1. zinc blende ZnSe, Sn substituting for Zn, net charge +2 per defect, number density 1 x 10^20/cm^3, scattering by free charge carriers excluded: HSE06 (partly with r²SCAN force constants) + T-matrix and Boltzmann transport (remark: the same calculation in r2SCAN missed its lab check on dopants that give free carriers; the defect's scattering is probably a little low; the change in the bonds probably reaches beyond the atoms calculated) mean phonon-defect scattering rate from the force-constant change alone (0.5 THz) 0.026 ns⁻¹, mean phonon-defect scattering rate from the force-constant change alone (1 THz) 0.50 ns⁻¹, mean phonon-defect scattering rate from the force-constant change alone (1.5 THz) 6.0 ns⁻¹, mean phonon-defect scattering rate from the force-constant change alone (2 THz) 56 ns⁻¹, mean phonon-defect scattering rate from the force-constant change alone (3 THz) 27 ns⁻¹
2. Si-O hydrolysis step in acidic wet etching of SiO2 (modeled by the Si(OSiH3)3-OSiH3 cluster) with aqueous H3O⁺, 3 additional explicit water molecules, 1 M etchant, associative mechanism: PBE0-D3(BJ)/SMD//B3LYP-D4 (remark: this method missed its lab check; the vibrations don't confirm a saddle; probably too high, as the hydronium must stay beside the bond) Gibbs energy barrier at 25 °C (largest rise from the reactants or any minimum reached first) 100.8 kJ/mol, log10 of the Eyring rate per bond in s⁻¹ (25 °C, 1 mol/L of etchant) -4.9
3. cubic niobium metal (Im-3m, No. 229), interstitial B: PBEsol + defect scattering theory residual resistivity in the dilute limit 5.85 μΩ cm per at.%
4. gaseous Fe(CO)3(OH2), name: aquatricarbonyliron: ωB97X-D3(BJ) zero-point energy 1.316 eV
5. cassiterite (stannic oxide), Hf substituting for Sn, neutral, defect concentration 1 × 10²⁰ cm⁻³: HSE06 (partly with r²SCAN force constants) + T-matrix and Boltzmann transport (remark: the same calculation in r2SCAN missed its lab check) mean phonon-defect scattering rate (1.5 THz) 0.55 ns⁻¹, mean phonon-defect scattering rate (2 THz) 4.4 ns⁻¹, mean phonon-defect scattering rate (3 THz) 57 ns⁻¹, mean phonon-defect scattering rate (4 THz) 36 ns⁻¹, mean phonon-defect scattering rate (6 THz) 19 ns⁻¹, mean phonon-defect scattering rate (8 THz) 26 ns⁻¹
6. cubic Li2PdGa (F-43m, No. 216), single-crystalline, (110) top surface, I ∥ [1-10], specularity parameter p = 0 at all surfaces: r²SCAN + a Boltzmann size-effect model (remark: not checked against measurements; its bulk resistivity comes from a calculation that missed its lab check) thin-film resistivity at 295 K (5 nm thick) 14.0 μΩ cm, thin-film resistivity at 295 K (10 nm thick) 11.5 μΩ cm, thin-film resistivity at 295 K (20 nm thick) 10.0 μΩ cm
7. isolated slab with 6 metal-atom layers built from bulk ferroelectric Pca21 HfO2 in the (001) orientation, polar axis [001], 1 NH3 added to each side of the 26 Å² surface cell, positive and negative refer to the as-cut polarization: r²SCAN on r²SCAN+rVV10 geometries (remark: not checked against measurements; the film left that phase as it relaxed, and what it became depends on the search; rough, as the bare film leaves this phase) energy change from the bare film (per NH3 taken up, negative if favorable) -0.947 eV
8. free pair of neutral sulfur and krypton atoms, most stable electronic state found, E = 0 for the dissociated atoms: scalar-relativistic r²SCAN (remark: not checked against measurements) interaction energy (1.1 Å apart) 77.71 eV, interaction energy (1.2 Å apart) 50.88 eV, interaction energy (1.3 Å apart) 33.02 eV, interaction energy (1.4 Å apart) 21.31 eV, interaction energy (1.5 Å apart) 13.70 eV, interaction energy (1.6 Å apart) 8.794 eV